Calculated properties

r²SCAN gives CsAgGe2Cl6(100) surface (space group #205) an ionization energy of 7.00 eV.

r²SCAN predicts that a (01-15)-oriented surface of lithium aluminate (LiAlO2) (space group #166) has an ionization energy of 5.59 eV.

r²SCAN predicts that YBiGaAlO6(001) surface (space group #4) has an ionization energy of 5.99 eV.

r²SCAN+rVV10 predicts that the (111) surface of Na4AgAlTe4 (space group Pbca) has an ionization energy of 4.19 eV.

r²SCAN predicts that Be10O7N2(11-20) surface (space group #156) has an ionization energy of 5.57 eV.

r²SCAN predicts that a (011)-oriented surface of magnesium silicon arsenide (MgSiAs2) (space group #21) has an ionization energy of 5.30 eV.

r²SCAN predicts that PaCoGe(211) surface (space group #62) (non-spin-polarized) has an ionization energy of 3.76 eV.

r²SCAN gives monoclinic wolframite scandium niobate(010) surface an ionization energy of 7.33 eV.